With ωB97M-V without VV10//ωB97X-D3(BJ), we obtain for gaseous BH(OMe)2 (name: dimethoxyborane) (remark: not checked against measurements) an electronic contribution to the mean static polarizability of 7.37 Å^3. With ωB97M-V without VV10//ωB97X-D3(BJ), we obtain for gaseous TaMeCl (name: chloro(methyl)tantalum) (remark: not checked against measurements; a ground state's spin is unsure) an electronic contribution to the mean static polarizability of 12.0 Å^3. With ωB97M-V without VV10//ωB97X-D3(BJ), we obtain for gaseous IrF(CO) (name: carbonylfluoroiridium) (remark: not checked against measurements) an electronic contribution to the mean static polarizability of 7.39 Å^3. Calculations on gaseous BaCl (name: barium monochloride) with ωB97M-V without VV10//ωB97X-D3(BJ) (remark: not checked against measurements) yield an electronic contribution to the mean static polarizability of 37.4 Å^3. Calculations on gaseous InCl2(PH3) (name: dichloro(phosphine)indium) with ωB97M-V without VV10//ωB97X-D3(BJ) (remark: not checked against measurements) yield an electronic contribution to the mean static polarizability of 15.2 Å^3. With ωB97M-V without VV10//ωB97X-D3(BJ), we obtain for gaseous TeH(NMe2) (name: (dimethylamido)hydridotellurium) (remark: not checked against measurements) an electronic contribution to the mean static polarizability of 11.4 Å^3. With ωB97M-V without VV10//ωB97X-D3(BJ), we obtain for gaseous AlOCl (name: chlorooxoaluminium) (remark: not checked against measurements) an electronic contribution to the mean static polarizability of 6.52 Å^3. With ωB97M-V without VV10//ωB97X-D3(BJ), we obtain for gaseous MnH (name: manganese monohydride) (remark: not checked against measurements; a ground state's spin is unsure) an electronic contribution to the mean static polarizability of 8.61 Å^3.